Computed values

Task: estimate the PBEsol result for an ordered PdIn$_{0.5}$Al$_{0.5}$(110) slab (P4/mmm, no. 123) (13.0 Å film).
Answer: surface energy 1.17 J/m2

Q: What does PBEsol+DMFT give for Ta3MoN2 (P3m1)?
A: The largest lasting moment of a d shell in the paramagnet is 0.142 μB and the largest instantaneous moment of a d shell is 1.777 μB.

Task: estimate the EV93 result for a Ta$_8$Rh(100) slab (I4/mmm, no. 139) (9.7 Å film).
Answer: density of states within about 0.2 eV of the Fermi level 0.979 states/eV per atom

Q: What does r2SCAN+D3(BJ) give for a 2D sheet of ordered Sb$_2$S$_{1.5}$Te$_{1.5}$ (P2/m, no. 10) (2 layers) (remark: doubtful: the cells may differ in a second way, such as a distortion that only some of them made, so their differences needn't come from the stated change)?
A: The calculated band gap is 0.21 eV.

Q: What does r2SCAN give for silver incorporated on the titanium sublattice in Hf$_2$Nb$_2$TiC$_5$ (R3m, no. 160) (1 in 4)?
A: The lattice constant a is 3.209 Å, the lattice constant c is 39.20 Å, the mean distance from the doped site to its 6 nearest neighbours is 2.343 Å and the change in volume per atom is 1.334 %.

Q: What does PBEsol give for Ag substituting for Pd in Mg5PdZn2 (Fmmm) (1 in 8)?
A: The density of states within about 0.4 eV of the Fermi level is 0.323 states/eV per atom.

Q: What does HSE06 give for lead incorporated on the boron sublattice in CuBO$_2$ (I-42d, no. 122) (1 in 10) (remark: doubtful: it includes the strain energy of another functional's geometry)?
A: The substitution energy is 7.10 eV.

Task: estimate the PBEsol result for Ru substituting for Sb in a sheet of AgSbGa2S5 (1 in 4) (remark: doubtful: the moment doesn't fit the electron count, so bands are partly filled on this k-mesh).
Answer: calculated gap between filled and empty levels 0.000 eV